Computed values

| Formula | System | Functional | Remark | Result |
|---|---|---|---|---|
| thermal ALD of Ir on Ir(111) from Ir(C2H4)2Cp, then H2O2 | doses: 10 Pa for 2 s then 100 Pa for 10 s, with 5 s purges | a mean-field microkinetic model on r²SCAN+rVV10//rev-vdW-DF2 (worse than guessing on published processes) | this model missed its lab check; the model has no sink for the precursor's carbon, so any that stays limits growth; self-limited growth | net growth per cycle (GPC) of Ir at 400 °C 2.4 atoms/nm² |
| thermal ALD of IrSi on Si-terminated IrSi(011) (b < a < c) using Ir(acac)(CO)2 followed by SiH3Cl | doses: 10 Pa for 2 s then 100 Pa for 10 s, with 5 s purges, acac: acetylacetonate | a mean-field microkinetic model on rev-vdW-DF2 (worse than guessing on published processes) | this model missed its lab check; growth from the precursor alone may be false; the precursor already loosens a ligand as it lands; the model has no sink for the precursor's carbon, so any that stays limits growth; some by-products' volatility is assumed; saturation is unsure, as dense layers rebuild the surface; unlimited, CVD-like growth from an endless supply of gas, off the film's composition, with solid SiO2 favoured; the amount may depend on the film's assumed reach | net growth per cycle (GPC) of Ir at 400 °C 36 atoms/nm²; net growth per cycle (GPC) of Si at 400 °C 61 atoms/nm² |